Calculated properties

At the r2SCAN+U level, triclinic MnV(P2O7)2 (space group P1) (remark: the magnetic order is undecided) shows a maximum atomic magnetic moment μ_max of 3.36 μ_B, a magnetisation μ0M of 0.18 T and a min(E_non-FM) − EFM of 1 meV per magnetic atom.